DFT results

A (0001) slab of CoNi2 (about 12 Å thick ({111} on the underlying cubic axes), with Fe for the outermost Ni) was studied in DFT (LDA), where its electron work function equals 5.53 eV.
Within DFT-PBEsol, K4ICl3 (Pm-3m) is found to have a compression modulus of 16 GPa.
tetragonal Pd2CoNiSn8 (I4/mmm) was studied in DFT-PBEsol, where its E_form equals -0.30 eV atom⁻¹.
Within DFT-PBEsol, the monoclinic MgCd2O3 (010) surface (Cc) (15.6 Å film) is found to have a surface energy of 1.05 J/m^2.